Calculated properties

| Crystal | System | Theory | Remark | Result |
|---|---|---|---|---|
| Si(100)-(2×1) with OH-Si-Si-H dimers, all oriented the same way along the row | reaction O-H* + Hf(NEtMe)4 → O-Hf(NEtMe)3* + HNEtMe (first ligand exchange), 1.18 nm² cell | r2SCAN+rVV10 | not checked against measurements | reaction energy (from the separated reactants to the separated products) -1.58 eV; reaction energy (from the separated reactants to the separated products, at the best site found) -1.75 eV; reaction energy (from the separated reactants to the adsorbed products, before desorption) -2.32 eV; desorption energy of the gaseous product 0.74 eV |
| MoO(NH3)(OH)(ad) → MoO(NH2)(OH)(ad) + H(ad) on β-Mo2N(001) (Mo/N-terminated) | - | r2SCAN+rVV10//rev-vdW-DF2 | this method puts whole depositions too far uphill | reaction energy (each species adsorbed separately) -0.35 eV |
| reaction between adsorbed acetylacetonate and adsorbed atomic oxygen forming CH3C(O)CHC(CH2)O* and OH* on Rh(211) | acac: acetylacetonate | RPBE//rev-vdW-DF2 | not checked against measurements | reaction energy (each species adsorbed separately) -0.10 eV |
| methylated amorphous SiO2 with 2.8 Si-CH3/nm² and 1.4 OH/nm² (model of SiOCH) | reaction O-H* + Si2H6 → O-SiH2(SiH3)* + H2, 1.45 nm² cell | HSE06-D3(BJ)//r2SCAN+rVV10 | not checked against measurements; one patch of a glass that a learned potential made; the slab may have a lower form | reaction energy (from the separated reactants to the adsorbed products) -1.13 eV; reaction energy (from the separated reactants to the separated products) -1.07 eV; desorption energy of the gaseous product 0.07 eV |
| β-Si3N4(0001) with 6.0 OH and 6.0 NH per nm² | reaction Ru(PhEt)(Et-chd) → Ru(PhEt)* + Et-chd (Ru(PhEt)(Et-chd) = (1-ethyl-1,4-cyclohexadiene)(ethylbenzene)ruthenium), 1.50 nm² cell | HSE06-D3(BJ)//r2SCAN+rVV10 | not checked against measurements; the slab has a lower form | reaction energy (from the separated reactants to the separated products) 2.06 eV |
| amorphous HfO2 with 6.7 OH/nm² | reaction O-H* + EtI → O-C2H5* + HI (EtI = iodoethane), 1.19 nm² cell | optB88-vdW//r2SCAN+rVV10 | not checked against measurements; one patch of a glass that a learned potential made | reaction energy (from the separated reactants to the adsorbed products) -0.22 eV; reaction energy (from the separated reactants to the separated products) 0.26 eV; desorption energy of the gaseous product 0.47 eV |
| reaction TiCp(NH)Cl* → TiCp(NH)* + Cl* on N/Ti-terminated TiN(100) | - | optB88-vdW//rev-vdW-DF2 | this method puts whole depositions too far uphill | reaction energy (each species adsorbed separately) 0.83 eV |
| bare molybdenum(110) | reaction C4H10N* → C4H9N + H* at a full inhibitor layer of butylamine (bound by BuNH2 → C4H10N* + ½ H2; 5.9 per nm²), 1.54 nm² cell | optB88-vdW//r2SCAN+rVV10 | r2SCAN+rVV10 missed its lab check on layers' densities and losses | reaction energy (to the adsorbed products) -0.06 eV; reaction energy (to the separated products) 1.99 eV; desorption energy of the gaseous product 2.05 eV |
| amorphous Al2O3 with 7.2 OH/nm² | reaction [C4H9O3P]H* + MoOCl4 → [C4H9O3P]MoOCl3* + HCl at a full inhibitor layer of butylphosphonic acid (bound by BuPO3H2 + OH* → PC4H10O3* + H2O; 5.4 per nm²), 1.11 nm² cell | optB88-vdW//r2SCAN+rVV10 | not checked against measurements; a chelated product may be lower; one patch of a glass that a learned potential made; other bonds change too; the reference layer relaxed to a lower form; the slab has a lower form | reaction energy (from the separated reactants to the separated products) 0.66 eV |
| elementary step N(CH3)2* → CH3NCH2* + H* on the Si-terminated (011) surface of PtSi (axes b < a < c) | - | r2SCAN+rVV10//rev-vdW-DF2 | not checked against measurements | reaction energy (each species adsorbed separately) -0.12 eV |
| Al(CH3)* → Al* + CH3* on the Al/Rh-terminated RhAl(110) surface | - | rev-vdW-DF2 | this method puts whole depositions too far uphill | reaction energy (each species adsorbed separately) 0.88 eV |
| the reaction CCHC(C)O* → CCHCO* + C* on Ru(10-15) | - | RPBE//rev-vdW-DF2 | not checked against measurements | reaction energy (each species adsorbed separately) 0.23 eV |
| PH* → H* + P* on Ni-terminated δ-Ni2Si(100) (b < a < c setting) | - | r2SCAN+rVV10//rev-vdW-DF2 | not checked against measurements; the surface itself rearranges | reaction energy (each species adsorbed separately) -0.34 eV |
| the reaction AlBrI2* → AlI2* + Br* on Al-terminated γ-TiAl(110) | - | rev-vdW-DF2 | this method puts whole depositions too far uphill | reaction energy (each species adsorbed separately) 0.02 eV |
| SrTiO3 with an amorphous structure | reaction Ti-O + H2O → Ti-OH + H-O of one molecule with one Ti-O bond, mean over 3 typical bonds | rev-vdW-DF2 on r2SCAN+rVV10 geometries | the same calculation in r2SCAN+rVV10 missed its lab check on reaction energies; a learned potential made the glass; the search is unsure in glasses with a metal; at some sites the attacked bond doesn't fully break | reaction energy (from the free gas and the empty glass, negative if favourable) -0.03 eV |
| the reaction HCl* → Cl* + H* on Si-terminated C54-TiSi2(111) precovered with 10.3 Cl per nm² | 1.36 nm² cell | RPBE//rev-vdW-DF2 | not checked against measurements; the surface itself rearranges; the layer rearranges into a lower form than its reference; an adsorbed state may be short-lived; the layer has a lower arrangement that the search missed; may include a further rebuilding of the surface | reaction energy (each species adsorbed separately) -0.10 eV |
| the reaction PFO* → PF* + O* on Ir(111) | - | r2SCAN+rVV10//rev-vdW-DF2 | not checked against measurements | reaction energy (each species adsorbed separately) 0.33 eV |
| the reaction CH3C(CH2)(CH3)NH2* → CH3C(CH)(CH3)NH2* + H* on Ni(111) | - | rev-vdW-DF2 | not checked against measurements | reaction energy (each species adsorbed separately) -0.29 eV |
| bare tungsten(110) | reaction Ta(NMe2)5 → Ta(NMe2)4* + NMe2* (Ta(NMe2)5 = pentakis(dimethylamido)tantalum) at a full inhibitor layer of aniline (bound by aniline → C6H6N* + ½ H2; 2.0 per nm²), 1.48 nm² cell | optB88-vdW//r2SCAN+rVV10 | not checked against measurements; a product has no bond to the surface, and might desorb | reaction energy (from the separated reactants to the adsorbed products) -0.78 eV |
| fluorinated silicate glass (SiOF) containing 7 at.% F (Si36F8O68 cell) | reaction Si-O + NH3 → Si-NH2 + H-O of one molecule with one Si-O bond, at one 1.62 Å bond picked as typical, with the attacked Si bonded to 4 O, and the leaving O to 2 Si at an angle of 141° to the bond | r2SCAN+rVV10 | this method missed its lab check on reaction energies; the glass is a bond-switching model | reaction energy (from the free gas and the empty glass, negative if favourable) 0.71 eV |
| the reaction SiCH3* → CH3* + Si* on Co/Si-terminated CoSi(100) | - | r2SCAN+rVV10//rev-vdW-DF2 | not checked against measurements; the slab's lower magnetic state isn't used | reaction energy (each species adsorbed separately) 0.23 eV |
| dissociation of adsorbed Ta(NH3)I4 to adsorbed TaI4 and NH3 on N-terminated ε-TaN(10-11) | - | RPBE//rev-vdW-DF2 | this method puts whole depositions too far uphill | reaction energy (each species adsorbed separately) -0.54 eV |
| CoI2* → CoI* + I* on Co(0001) | - | optB88-vdW//rev-vdW-DF2 | this method puts whole depositions too far uphill | reaction energy (each species adsorbed separately) 0.05 eV |
| Si(001)-(2×1):H surface, apart from the reacting sites | reaction GeH3* → GeH* + H2(g) (elimination from an adsorbed fragment; the group's H leaves with one of its own H atoms) at the two atoms of one dimer (Ge-GeH3 and Ge-H), 2.36 nm² cell | HSE06-D3(BJ)//r2SCAN+rVV10 | not checked against measurements | reaction energy (to the separated products) 1.37 eV; reaction energy (to the adsorbed products, before desorption) 1.34 eV; desorption energy of the gaseous product 0.03 eV |
| Cu(100) with 1.0 F per nm² on its terrace | etch step *CuF + *F → CuF2(g) (the Cu is an adatom, and takes F from the terrace), 1.01 nm² cell | RPBE//r2SCAN+rVV10 | not checked against measurements | reaction energy (to the adsorbed products, before desorption) -0.26 eV |
| decomposition of adsorbed CCHCHCCC to adsorbed CCHCHC and adsorbed C2 on Al/Ir-terminated IrAl(110) | - | optB88-vdW//rev-vdW-DF2 | not checked against measurements | reaction energy (each species adsorbed separately) 0.24 eV |
| elementary step SiClF2* → SiF2* + Cl* at the Ni/Si-terminated (111) surface of NiSi | - | optB88-vdW//rev-vdW-DF2 | not checked against measurements | reaction energy (each species adsorbed separately) -0.42 eV |
| amorphous Ta2O5 with 4.7 OH per nm² | reaction O-H* + Hf(NO3)4 → O-Hf(NO3)3* + HNO3, 1.27 nm² cell | HSE06-D3(BJ)//r2SCAN+rVV10 | not checked against measurements; one patch of a glass that a learned potential made; the slab has a lower form | reaction energy (from the separated reactants to the adsorbed products) -1.28 eV; reaction energy (from the separated reactants to the separated products) -1.09 eV; desorption energy of the gaseous product 0.19 eV |
| elementary step CH2C(C)CH2* + * → CH2C(C)CH* + H* on RuAl(100) with Al termination | - | RPBE//rev-vdW-DF2 | not checked against measurements | reaction energy (each species adsorbed separately) 1.54 eV |
| H-covered Si(001)-2×1, strained by −1.5% in its plane | reaction Sn (second layer) + Si (top layer) → Sn (top layer) + Si (second layer) (direct exchange between the top two layers; the two bonded atoms swap places directly, with no adatom or vacancy to help), 2.29 nm² cell | RPBE//r2SCAN+rVV10 | not checked against measurements | reaction energy -0.06 eV |
| the reaction CH3NH* → CH3* + NH* on Si-terminated TiSi(210) (axes b < c < a) | - | r2SCAN+rVV10//rev-vdW-DF2 | not checked against measurements | reaction energy (each species adsorbed separately) -0.75 eV |
| dissociation of adsorbed SiHF into adsorbed SiH and F on Mo/Si-terminated tetragonal MoSi2(110) | - | r2SCAN+rVV10//rev-vdW-DF2 | not checked against measurements | reaction energy (each species adsorbed separately) 0.33 eV |